Calculated properties

Calculations on NaLiAsPN4 (I-4) (-0.75% uniaxial strain along [001]) with DFT-PBEsol yield a ⟨ε_⊥⟩ of 0.232 %.
With DFT (LDA), we obtain for Mn₃Pt (No. 194) (ε_[1-100] = +4.5%, uniaxial) a ⟨ε_⊥⟩ of -1.107 %.